DFT results

When the (Ca_Ga–Al_Ga) defect complex in hexagonal gallium(III) nitride (charge 0, spin 1/2, about C1 symmetry, nucleus: Ga with 4 N at 1.93 to 1.96 Å, 1.96 Å from the atom with the most spin) is calculated with PBEsol on HSE06 geometries, the quadrupole coupling eQVzz/h of ⁶⁹Ga is 13.6 MHz and the net spin on the atom (in its Voronoi cell) is -0.002 electrons.
We ran r²SCAN on HSE06 geometries on the (Sn_Ga–N_O) defect complex in beta-gallia (charge +1, spin 1/2, on the Ga site with 6 O at a mean 2.00 Å and the O site with 3 Ga at a mean 1.87 Å, about Cs symmetry, nucleus: Ga with 3 O at 1.82 to 1.85 Å and 1 N at 1.89 Å, 1.89 Å from the atom with the most spin, mean of 2 alike) and found that its quadrupole coupling eQVzz/h of ⁶⁹Ga is 15.4 MHz and its net spin on the atom (in its Voronoi cell) is -0.004 electrons.